Calculations on monoclinic ordered ZrCuSi0.75Ge0.25 (Pm) with PET-OMat-S (machine-learned potential) yield a lowest zone-center optical phonon frequency (negative if imaginary) of 95.79 cm⁻¹.
Calculations on rhombohedral KRhBr6 (R-3) with DFT (PBEsol) (remark: doubtful: a missing or small moment may come from starting with too little spin, or none) yield a calculated bandgap of 0.00 eV.